First-principles data

Calculations on europium ruthenium hydride (Eu<sub>2</sub>RuH<sub>6</sub>) (Fm-3m) with the free ion's multiplets yield a free f ion's effective moment at 300 K of 7.9 μB.

Calculations on terbium bismuth oxide (Tb<sub>3</sub>BiO<sub>6</sub>) (Ia-3) with the free ion's multiplets yield a free f ion's effective moment at 300 K of 9.7 μB.

Calculations on NGO (Pnma) with the free ion's multiplets yield a free f ion's effective moment at 300 K of 3.7 μB.

With the free ion's multiplets, we obtain for PrBr<sub>2</sub>Cl (P2<sub>1</sub>/m) a free f ion's effective moment at 300 K of 3.6 μB.

With the free ion's multiplets, we obtain for samarium oxide iodide (P4/nmm) a free f ion's effective moment at 300 K of 1.6 μB.

With the free ion's multiplets, we obtain for SrPb<sub>2</sub>NdGaTi<sub>3</sub>O<sub>12</sub> (P1) a free f ion's effective moment at 300 K of 3.7 μB.

Calculations on praseodymium ruthenium germanide (Pr<sub>2</sub>Ru<sub>3</sub>Ge<sub>5</sub>) (P4/mnc) with the free ion's multiplets yield a free f ion's effective moment at 300 K of 3.6 μB.